MgZnO2 (Pmc21), Li on Zn's site, an ordered alloy by HSE06 hybrid DFT → distance from the Li atom to its nearest neighbour, O (charge +1) 1.85 Å, displacement of the Li atom from the lattice site (charge +1) 0.31 Å, distance from the Li atom to its nearest neighbour, O (charge 0) 1.90 Å, displacement of the Li atom from the lattice site (charge 0) 0.28 Å, distance from the Li atom to its nearest neighbour, O (charge -1) 1.98 Å, displacement of the Li atom from the lattice site (charge -1) 0.01 Å
Pb2ZrTiO6 (R3m), Li on Ti's site by DD-RSH-CAM (remark: this charge state isn't settled) → distance from the Li atom to its nearest neighbour, O (charge +2) 1.93 Å, displacement of the Li atom from the lattice site (charge +2) 0.38 Å, distance from the Li atom to its nearest neighbour, O (charge 0) 1.88 Å, displacement of the Li atom from the lattice site (charge 0) 0.40 Å, distance from the Li atom to its nearest neighbour, O (charge -3) 2.01 Å, displacement of the Li atom from the lattice site (charge -3) 0.10 Å